Calculated properties

Crystal & Symmetry & Functional & Computed band gap [eV] \\
\hline
MgHf2O5 & Cmcm & HSE06 & 6.44 \\